When Ag6AlMg (P-6m2) is calculated with LDA (VWN), the calculated band-gap energy is 0.00 eV.

We ran HSE03 on HgTa8 (I4/mmm) and found that its calculated band-gap energy is 0.00 eV.

When ordered Hf0.5Ti0.5Al (P4/mmm) is calculated with HISS, the calculated band-gap energy is 0.00 eV.

When ordered Sc0.6In0.4N (R-3m) is calculated with r2SCAN0, the calculated band-gap energy is 3.28 eV.

When MoNiTa2 (P4/mmm) is calculated with DFT-HSE06, the calculated band-gap energy is 0.00 eV.

When CaMgTe2 (P4/mmm) is calculated with revM06, the calculated band-gap energy is 2.21 eV.

We ran r2SCAN+D3(BJ)-ATM on AgAsO4Sr (Cmcm) and found that its calculated band-gap energy is 1.93 eV.

When HfO4Sn (Pmmm) (using the SnGeO4 cell parameters) is calculated with WC, the calculated band-gap energy is 3.40 eV.